First-principles data

polar dissociation of an isolated SiF₃Br molecule to SiF₂Br⁺ and F⁻ by electron impact; CCSD(T)//ωB97X-D3(BJ) (remark: not checked against measurements); 0 K thermochemical limit for the reaction 11.90 eV
Cl-loss channel forming CoO⁻ in DEA to gaseous CoOCl; B2GP-PLYP-D3(BJ)//ωB97X-D3(BJ) (remark: not checked against measurements; a ground state's spin is unsure); 0 K thermochemical limit for the reaction 2.76 eV
gas-phase dissociative electron attachment e⁻ + InMeF → InF⁻ + CH3; B2GP-PLYP-D3(BJ)//ωB97X-D3(BJ) (remark: not checked against measurements); 0 K thermochemical limit for the reaction 0.24 eV
gas-phase dissociative electron attachment e⁻ + Ta(NtBu)(NMe2)2 → Ta(NtBu)(NMe2)⁻ + NMe2; ωB97M-V//ωB97X-D3(BJ) (remark: not checked against measurements); 0 K thermochemical limit for the reaction 3.26 eV
gas-phase dissociative electron attachment e⁻ + GeMe3(O2CH) → GeMe3⁻ + O2CH; ωB97M-V//ωB97X-D3(BJ) (remark: not checked against measurements); 0 K thermochemical limit for the reaction 3.39 eV
the gas-phase dissociative ionization e⁻ + GeH3(SH) → GeH3 + SH⁺ + 2 e⁻; ωB97M-V//ωB97X-D3(BJ) (remark: not checked against measurements); 0 K thermochemical limit for the reaction 13.67 eV
the gas-phase dissociative ionization e⁻ + OBr2 → BrO + Br⁺ + 2 e⁻; PBE0-D3(BJ)//ωB97X-D3(BJ) (remark: not checked against measurements); 0 K thermochemical limit for the reaction 12.95 eV
gas-phase dissociative electron attachment e⁻ + InCl2(Me-amd) → InCl2 + Me-amd⁻, Me-amd: N,N'-dimethylacetamidinato; ωB97M-V//ωB97X-D3(BJ) (remark: not checked against measurements); 0 K thermochemical limit for the reaction 1.84 eV
electron-impact fragmentation of GeCl₄(NH₃) gas into the anion GeCl₄⁻ and the cation NH₃⁺; B2GP-PLYP-D3(BJ)//ωB97X-D3(BJ) (remark: not checked against measurements); 0 K thermochemical limit for the reaction 8.32 eV
gas-phase dissociative ionization e⁻ + AlH(NMe2) → Al(NMe2) + H⁺ + 2 e⁻; r²SCAN-D4//ωB97X-D3(BJ) (remark: not checked against measurements); 0 K thermochemical limit for the reaction 15.60 eV
gas-phase dissociative ionization e⁻ + SiHMeCl → SiMeCl⁺ + H + 2 e⁻; r²SCAN-D4//ωB97X-D3(BJ) (remark: not checked against measurements); 0 K thermochemical limit for the reaction 10.95 eV
electron-impact ion-pair formation from gas-phase InH(OH)₂ yielding InH(OH)⁺ and OH⁻; B2GP-PLYP-D3(BJ)//ωB97X-D3(BJ) (remark: not checked against measurements); 0 K thermochemical limit for the reaction 9.09 eV
the gas-phase dissociative electron attachment e⁻ + SiMe3(Me-amd) → SiMe3⁻ + Me-amd, Me-amd: N,N'-dimethylacetamidinato; ωB97M-V//ωB97X-D3(BJ) (remark: not checked against measurements); 0 K thermochemical limit for the reaction 3.27 eV
Cl-atom loss on electron ionization of gaseous BCl(AsH₃) (products: B(AsH₃)⁺ + Cl + 2 e⁻); CCSD(T)//ωB97X-D3(BJ) (remark: not checked against measurements; the neutral has a lower form); 0 K thermochemical limit for the reaction 11.69 eV
the gas-phase dissociative ionization e⁻ + PF2Cl → PF2⁺ + Cl + 2 e⁻; B2GP-PLYP-D3(BJ)//ωB97X-D3(BJ) (remark: not checked against measurements); 0 K thermochemical limit for the reaction 12.45 eV
H⁺ fragment ion production via e⁻ + FeH₂(CO) → FeH(CO) + H⁺ + 2e⁻ in the gas phase; PBE0-D3(BJ)//ωB97X-D3(BJ) (remark: not checked against measurements; a ground state's spin is unsure); 0 K thermochemical limit for the reaction 15.32 eV